Calculated properties

- Sc7TaAg4Zn4 (I4/mmm), close pair: r2SCAN+SOC (remark: doubtful: it includes the strain energy of another functional's geometry) pair interaction energy E_int (negative values indicate attraction) -0.413 eV
- Ta9MoNb2C6 (P3m1), pair arrangement: intermediate: HSE (remark: doubtful: it includes the strain energy of another functional's geometry) pair interaction energy E_int (negative values indicate attraction) -0.118 eV
- Sr4Sn2PO7 (Cm), pair arrangement: intermediate: HSE (remark: doubtful: it includes the strain energy of another functional's geometry) pair interaction energy E_int (negative values indicate attraction) -4.176 eV
- Cu4Zn2Si2TeSe7 (P1), well-separated dopants: MACE-MPA-0 (machine-learned potential) pair interaction energy E_int (negative values indicate attraction) -0.036 eV
- CaHf5Al2N2 (P1), short dopant–dopant distance: PET-OMat-S (machine-learned potential) pair interaction energy E_int (negative values indicate attraction) -0.085 eV
- Zn10S2TeSe7 (P1), well-separated dopants: HSE (remark: doubtful: the cell, or its vacuum, may be too small for this result) pair interaction energy E_int (negative values indicate attraction) -0.033 eV
- HfTi7Zn4N4 (P-3m1), pair arrangement: intermediate: PET-MAD-S 1.6 (machine-learned potential) pair interaction energy E_int (negative values indicate attraction) 0.015 eV
- Ga3Al19In2Sb24 (P31m), pair arrangement: intermediate: PET-OMat-S+D3(BJ) (machine-learned potential) pair interaction energy E_int (negative values indicate attraction) -0.027 eV
- Zr15C10N2O3 (Cm), short dopant–dopant distance: r2SCAN+SOC (remark: doubtful: it includes the strain energy of another functional's geometry) pair interaction energy E_int (negative values indicate attraction) 0.082 eV
- Pt4In7Fe (Immm), short dopant–dopant distance: TM (remark: doubtful: it includes the strain energy of another functional's geometry) pair interaction energy E_int (negative values indicate attraction) -0.088 eV
- Nb10LiGa7 (Cm), far pair: SOGGA (remark: doubtful: it includes the strain energy of another functional's geometry) pair interaction energy E_int (negative values indicate attraction) -1.001 eV
- La3Zn8GaIn3 (P1), far pair: HSE (remark: doubtful: it includes the strain energy of another functional's geometry) pair interaction energy E_int (negative values indicate attraction) -0.013 eV
- Ba7LaBi2Se4 (P1), pair arrangement: intermediate: PET-OMAD-S (machine-learned potential) pair interaction energy E_int (negative values indicate attraction) -0.263 eV
- Na2Tl6TeBr7 (Imm2), short dopant–dopant distance: PET-MAD-S 1.6 (machine-learned potential) (remark: doubtful) pair interaction energy E_int (negative values indicate attraction) -0.220 eV
- Sr6Y3CdAg5 (C2/m), well-separated dopants: CHGNet 0.3.0 (machine-learned potential) pair interaction energy E_int (negative values indicate attraction) -0.008 eV
- Ni8PtSi3 (P-1), pair arrangement: intermediate: GGA-PBEsol (remark: doubtful: the cells may differ in a second way, such as a distortion that only some of them made, so their differences needn't come from the stated change) pair interaction energy E_int (negative values indicate attraction) -0.344 eV